Computed values

r²SCAN run on tetragonal intermetallic La3Mg2Ag (space group #123) (remark: metallic, and in good metals electrons carry most of the heat) finished: electronic contribution to the thermal conductivity at 300 K (Wiedemann–Franz law) = 10 W m-1 K-1, B/G ratio = 2.01, longitudinal speed of sound = 3.54 km/s, transverse sound velocity = 1.94 km/s, vm = 2.16 km/s, T_Debye = 207 K, κph,min = 0.43 W m-1 K-1
r2SCAN+rVV10 run on monoclinic C14H14Cl2CoN4 (space group #4) finished: average Bader volume of Co = 11.9 Å3, average Bader volume of C = 10.2 Å3, average Bader volume of N = 11.3 Å3, average Bader volume of H = 6.2 Å3, average Bader volume of Cl = 33.8 Å3
r²SCAN run on Cr5FeIr6 (space group Immm) finished: shortest Fe–Ir distance = 2.62 Å, shortest Cr–Ir distance = 2.64 Å
r2SCAN+rVV10 run on monoclinic RbCuSbCl5 (space group #15) finished: average Bader volume of Rb = 28.6 Å3, average Bader volume of Cu = 15.1 Å3, average Bader volume of Sb = 19.0 Å3, average Bader volume of Cl = 32.6 Å3
r2SCAN shifted to the HSE06 gap run on hexagonal KSrBe2(BO3)2F (space group #176) finished: energy at which direct absorption first reaches 1 per micrometre = 7.32 eV, computed offset of the absorption onset above the band gap = 0.58 eV, energy at which direct absorption first reaches 10 per micrometre = 8.70 eV, absorption coefficient at 589 nm from direct transitions = 0.00 per μm, photovoltaic efficiency limit of a 0.5 μm film from direct optical transitions = 0.0 %
r²SCAN run on orthorhombic intermetallic Mg5Pt2Bi2 (space group #64) finished: spectral reflectance R(λ) at 450 nm = 70 %, spectral reflectance R(λ) at 550 nm = 69 %, spectral reflectance R(λ) at 633 nm = 63 %, spectral reflectance R(λ) at 650 nm = 64 %
r²SCAN run on monoclinic intermetallic La8PtZn2 (space group #12) finished: Bader partial charge averaged over La sites = 0.69 e, Bader partial charge averaged over Pt sites = -2.30 e, Bader partial charge averaged over Zn sites = -1.60 e
r²SCAN run on tetragonal CoPdSi (cobalt palladium silicide) (space group #129) finished: d ln M/d ln V = 4.53, bulk modulus (K) = 200 GPa